Computed values

| crystal | space group | case | theory | result |
|---|---|---|---|---|
| TiSn3S5Se3 | P1, No. 1 | neutral missing selenium atom (site 1 of 3), 24-atom simulation cell, with respect to the elemental phases | rVV10 | defect formation energy 0.7 eV |
| Ag2In2Te3Se | C2, No. 5 | - | PET-MAD-S 1.6+D3(BJ) (machine-learned potential) | bulk modulus 44 GPa |
| La2RhZn3 | Pmm2, No. 25 | - | OFR2 | density of states within about 0.4 eV of the Fermi level 0.753 states/eV per atom |
| CrIrGa2(110) surface | Fm-3m, No. 225 | d_slab = 10.7 Å | GGA-PBEsol | surface energy 1.4 J/m² |